A surface O atom (bonded to Si, and to In of the adsorbate; 0.3 Å below the adsorbate-free surface's top heavy atom) beside the adsorbed product of the step O-InMe2* + O3 → O-InMe(OOOMe)* (earlier: InMe3 binds at O-H and loses Me as CH4) on (101) face of alpha-cristobalite SiO<sub>2</sub> carrying 4.9 hydroxyls per square nanometre as single silanols (surface coverage 0.61 nm⁻²) was studied in r2SCAN+rVV10 (remark: the product may have lower forms), where its length of the O–Si bond equals 1.58 Å and its O(surface)-In(adsorbate) bond distance equals 2.02 Å.